Simulation summary

We ran r2SCAN+rVV10 on the etch step *AlCl2 + *Cl → AlCl3(g) (the Al is an adatom, and takes Cl from the terrace) on NiAl(110) with 4.3 Cl per nm² on its terrace (0.92 nm² cell) and found that its ΔZPE of the barrier is -0.01 eV and its zero-point energy correction to the reaction energy, products separated is -0.02 eV.
We ran hybrid DFT (HSE06) on (2H)_O in low-density a-InGaZnO₄ (density 5.24 g/cm³) (remark: a learned potential made the glass; not checked against measurements) and found that its std. dev. of the lowest single-hop energy barrier over sites, H migration among metal sites, charge state 0 is 0.37 eV, its σ over sites of the lowest single-hop ΔE‡ for 2 M–H → M–H + OH at q = 0 is 0.34 eV and its site-to-site standard deviation of the minimum single-hop activation energy for 2 M–H → H₂ (q = 0) is 0.30 eV.
When a Zn atom (bonded to 4 O; to 5 O without the defect; 2.34 Å from the defect) at an O vacancy (charge 0; the missing O was bonded to 2 In and 2 Zn; nearest metals Zn at 2.1 Å, In at 2.3 Å, Zn at 2.3 Å, In at 2.5 Å and Zn at 2.9 Å) in amorphous multicomponent oxide with In, Ga and Zn cations in a mole ratio of 5:1:6 is calculated with LAK on r2SCAN geometries (remark: such values missed their lab check; a learned potential made the glass; it may ionize in a larger cell), the ⁶⁷Zn NQCC (C_Q) is 46.4 MHz.
When the γ-line for a rigid shift of 1/3[-12-10] on the (10-10) plane of aluminum nitride [P6₃mc] (for the 1.79 Å interplanar gap, with 10×10²⁰ conduction electrons per cubic centimetre) is calculated with PBEsol on r2SCAN geometries (remark: not checked against measurements), the γ_usf with in-plane atomic positions held fixed and relaxation along the plane normal is 2373 mJ/m².
When an O atom (bonded to 2 In and 1 Zn at 2.01 to 2.24 Å) in amorphous In-Zn oxide (In:Zn = 1:1) (defect-free, quenched sample 1) is calculated with r2SCAN with semicore states (remark: such values missed their lab check; a learned potential made the glass), the nuclear quadrupole coupling constant C_Q of ¹⁷O is 1.55 MHz.
We ran r2SCAN+rVV10 on Cu6/Co(0001) (non-reacted adsorption configuration) (remark: this method missed its lab check) and found that its energy of the heaped or upright form less the flat-lying form is 0.44 eV.
We ran DFT (r2SCAN) on an O atom (bonded to 2 In and 1 Ga at 1.84 to 2.14 Å) in amorphous multicomponent oxide with In, Ga and Zn cations in a mole ratio of 3:1:2 (quenched structure 2, no defects) (remark: such values missed their lab check; a learned potential made the glass) and found that its nuclear quadrupole coupling constant C_Q of ¹⁷O is 5.08 MHz and its electric-field-gradient (EFG) asymmetry η is 0.30.
When gaseous AlMe(OMe)⁻ (singlet, anion of: methoxo(methyl)aluminium) is calculated with ωB97X-D3(BJ), the center-to-ligand Al-C separation is 2.041 Å, the r(Al-O) is 1.792 Å and the carbon–aluminum–oxygen angle is 97 deg.
When a short-circuited TiC(111)/Al₀.₆₇Sc₀.₃₃N(0001)/TiC(111) capacitor with a wurtzite film and C-terminated electrodes (t = 8 cation layers, cation-ordered alloy (minority species in zigzag chains), TiC (B1) strained to lattice-match the film, monodomain state) is calculated with r2SCAN+rVV10 (remark: not checked against measurements), the min. principal electrode strain for lattice matching to the film (tensile > 0) is 6.6 % and the first principal strain ε_1 of the electrode lattice-matched to the film (tension positive) is 7.1 %.
We ran PBEsol + transition-state theory with r2SCAN vibrations on the silicon adatom on the mixed osmium–silicon termination of CsCl-type OsSi(110) (non-reconstructed surface) (remark: the same calculation in r2SCAN missed its lab check on pure metals' adatoms; this ideal face wouldn't be stable in equilibrium) and found that its log10 of the defect diffusion coefficient along [001] in cm²/s at 300 °C is -9.1, its decimal logarithm of the thickness-weighted surface mass diffusivity δD in cm³/s at 100 °C, [001] direction, in the stoichiometric crystal is -23.8, its decimal logarithm of the thickness-weighted surface mass diffusivity δD in cm³/s at 300 °C, [001] direction, in the stoichiometric crystal is -19.2 and its decimal logarithm of the thickness-weighted surface mass diffusivity δD in cm³/s at 400 °C, [001] direction, in the stoichiometric crystal is -17.9.
We ran r2SCAN+rVV10//rev-vdW-DF2 on the reaction Al(CH3)3(g) + CoCl2(g) → CoAl(s) + 1/2 C2H6(g) + 2 CH3Cl(g) (remark: this method missed its lab check, putting depositions too far uphill) and found that its reaction energy (electronic) is -1.87 eV, its ΔG at 200 °C with each gas at 1 bar is -1.53 eV, its ΔG at 300 °C with each gas at 1 bar is -1.48 eV and its ΔG at 400 °C with each gas at 1 bar is -1.43 eV.
When gaseous Zr(SiH3)Cl3 is calculated with ωB97X-D3(BJ), the permanent electric dipole moment (μ) is 0.44 D.
When a Ga atom (bonded to 4 O; 3.13 Å from the defect) at interstitial H (charge -1; as H on metal; nearest metals Zn at 1.7 Å, In at 1.9 Å, Zn at 2.3 Å, Zn at 2.9 Å and Ga at 3.1 Å) in amorphous multicomponent oxide with In, Ga and Zn cations in a mole ratio of 1:1:2 is calculated with LAK on r2SCAN geometries (remark: such values missed their lab check; a learned potential made the glass; usually not the lowest form at this charge; includes a lasting rearrangement of the glass), the ⁷¹Ga QCC (C_Q) is 16.3 MHz.
When the reaction MoF5* → MoF4* + F* on Si-terminated hexagonal MoSi2(10-11) is calculated with harmonic transition-state theory on optB88-vdW//rev-vdW-DF2 (remark: the same calculation in rev-vdW-DF2 missed its lab check on barriers; the surface itself rearranges; it probably has a faster way to split; further bonds break past the saddle), the lg(k_fwd/s⁻¹) at 200 °C is 11.1, the lg(k_fwd/s⁻¹) at 300 °C is 11.4, the lg(k_fwd/s⁻¹) at 400 °C is 11.6, the log10 of the reverse reaction rate per site in s⁻¹ at unit coverages and 300 °C is 6.3 and the log10 of the reactive sticking probability at 300 °C is 0.0.
We ran LAK on r2SCAN geometries on an O atom (bonded to 2 In and 1 Ga; 2.80 Å from the defect) at interstitial H (charge -1; as H on metal; nearest metals In at 1.8 Å, In at 1.9 Å, Ga at 3.1 Å, In at 3.2 Å and In at 3.4 Å) in amorphous InGaO_x (In/Ga = 3/1) (remark: such values missed their lab check; a learned potential made the glass; usually not the lowest form at this charge; includes a lasting rearrangement of the glass; the sign means little, as η is near 1) and found that its nuclear quadrupole coupling constant C_Q of ¹⁷O is -4.18 MHz.
When SiH3 adsorbed on Ni-terminated δ-Ni2Si(100) (axes b < a < c) precovered with 1.9 (EtCp) per nm² (cell cross-section 1.57 nm^2) is calculated with rev-vdW-DF2 (remark: this method missed its lab check on clean surfaces; the clean surface's cell may differ in width), the change in adsorbate binding energy from the clean surface (positive = weakened, negative = strengthened) is 0.84 eV.